{"formula": "BaCuSi", "sg": "P2_13", "case": "neutral silicon on the copper site, 24-atom simulation cell, with respect to the elemental phases", "xc": "r2SCAN meta-GGA", "E_form [eV]": -0.1}
{"formula": "La2Rh3Al", "sg": "R-3m", "case": "neutral rhodium on the lanthanum site, 24-atom simulation cell, with respect to the elemental phases", "xc": "LAK", "remark": "doubtful: it includes the strain energy of another functional's geometry", "E_form [eV]": 1.2}
{"formula": "Y2ZrInO", "sg": "P4/mmm", "case": "neutral vacant zirconium site, 30-atom simulation cell, with respect to the elemental phases", "xc": "optB88-vdW", "remark": "doubtful: it includes the strain energy of another functional's geometry", "E_form [eV]": 0.5}
{"formula": "SrIrRh2Ga4", "sg": "R-3m", "case": "neutral iridium on the gallium site (13-fold site), 32-atom simulation cell, with respect to the elemental phases", "xc": "PET-OMat-S (machine-learned potential)", "E_form [eV]": 1.7}
{"formula": "Ge15C", "sg": "P1", "case": "neutral Ge vacancy (site 11 of 15), 32-atom cell, C-rich", "xc": "DFT-LDA", "remark": "doubtful: it includes the strain energy of another functional's geometry", "E_form [eV]": 2.6}
{"formula": "CsBeBr3", "sg": "R3m", "case": "neutral interstitial copper atom, 35-atom simulation cell, with respect to the elemental phases", "xc": "HSE06 hybrid DFT", "remark": "doubtful: it includes the strain energy of another functional's geometry", "E_form [eV]": 2.5}
{"formula": "ordered Hf0.75Zr0.25Ru", "sg": "Pmmm", "case": "neutral vacant hafnium site (site 2 of 2), 32-atom simulation cell, with respect to the elemental phases", "xc": "HSE06 hybrid DFT", "remark": "doubtful: it includes the strain energy of another functional's geometry", "E_form [eV]": 4.5}
{"formula": "In4Al4As3Sb5", "sg": "Fmm2", "case": "neutral arsenic on the aluminum site (next to 2 As and 2 Sb), 32-atom simulation cell, with respect to the elemental phases", "xc": "AM05", "remark": "doubtful: it includes the strain energy of another functional's geometry", "E_form [eV]": 1.5}
{"formula": "Ga2Al3As4Sb", "sg": "Imm2", "case": "neutral interstitial fluorine atom, 30-atom simulation cell, with respect to the elemental phases", "xc": "r2SCAN+SOC", "remark": "doubtful: it includes the strain energy of another functional's geometry", "E_form [eV]": -3.0}
{"formula": "TiNb2Mo4Al", "sg": "R-3m", "case": "neutral Al-on-Nb antisite, 32-atom cell, from the pure elements", "xc": "PET-MAD-S 1.6 (machine-learned potential)", "E_form [eV]": 0.4}
{"formula": "In7NP3As3", "sg": "Imm2", "case": "neutral As-on-P antisite (site 1 of 3), 28-atom cell, from the pure elements", "xc": "GGA-PBEsol", "E_form [eV]": 0.1}
{"formula": "Mg4LaZn8", "sg": "C2/m", "case": "neutral zinc on the magnesium site (site 1 of 2), 26-atom simulation cell, with respect to the elemental phases", "xc": "SevenNet-l3i5 (machine-learned potential)", "E_form [eV]": -0.1}
{"formula": "Hf2GaN", "sg": "P6_3/mmc", "case": "neutral native gallium interstitial, 32-atom simulation cell, with respect to the elemental phases", "xc": "SevenNet-l3i5 (machine-learned potential)", "E_form [eV]": 0.2}
{"formula": "CuGa4Al", "sg": "I4/mcm", "case": "neutral vacant copper site, 24-atom simulation cell, with respect to the elemental phases", "xc": "GGA-PBEsol", "E_form [eV]": 0.6}
{"formula": "Pt3Ni5GeSi3", "sg": "Pm", "case": "neutral Ge-on-Si antisite (next to 6 Ni and 3 Pt), 24-atom cell, from the pure elements", "xc": "DFT-LDA", "remark": "doubtful: it includes the strain energy of another functional's geometry", "E_form [eV]": 0.8}
{"formula": "La6IrO12", "sg": "R-3", "case": "neutral vacant oxygen site (next to 4 La), 38-atom simulation cell, with respect to the elemental phases", "xc": "MACE-MPA-0+D3(BJ) (machine-learned potential)", "E_form [eV]": 2.5}
{"formula": "In8P4As3Sb", "sg": "Cm", "case": "neutral vacant indium site (site 6 of 8), 32-atom simulation cell, with respect to the elemental phases", "xc": "r2SCAN+D4", "remark": "doubtful", "E_form [eV]": 3.9}
{"formula": "RbK2H2F", "sg": "I4/mmm", "case": "neutral vacant hydrogen site, 30-atom simulation cell, with respect to the elemental phases", "xc": "DFT-LDA", "remark": "doubtful: it includes the strain energy of another functional's geometry", "E_form [eV]": 1.4}
{"formula": "K2MgC2O6", "sg": "R-3m", "case": "neutral Mg vacancy, 44-atom cell, from the pure elements", "xc": "r2SCAN meta-GGA", "E_form [eV]": 8.8}
{"formula": "In3Ga3N4As2", "sg": "P3m1", "case": "neutral In vacancy (site 2 of 3), 36-atom cell, from the pure elements", "xc": "HSE06 hybrid DFT", "remark": "doubtful: it includes the strain energy of another functional's geometry", "E_form [eV]": 1.0}
{"formula": "BaMg2AgIn", "sg": "I4mm", "case": "neutral In vacancy, 45-atom cell, from the pure elements", "xc": "GGA-PBEsol", "E_form [eV]": 0.9}
{"formula": "Mg3Cd3S2Se4", "sg": "Cm", "case": "neutral vacant selenium site (site 4 of 4), 36-atom simulation cell, with respect to the elemental phases", "xc": "HSE06 hybrid DFT", "remark": "doubtful: it includes the strain energy of another functional's geometry", "E_form [eV]": 3.8}
{"formula": "CaAg2Cu9", "sg": "C2/m", "case": "neutral silver on the copper site (site 1 of 3), 36-atom simulation cell, with respect to the elemental phases", "xc": "BEEF-vdW", "remark": "doubtful: it includes the strain energy of another functional's geometry", "E_form [eV]": 0.8}
{"formula": "Ir2PdSi2", "sg": "P4/mbm", "case": "neutral vacant palladium site, 40-atom simulation cell, with respect to the elemental phases", "xc": "GGA-PBEsol", "E_form [eV]": 0.9}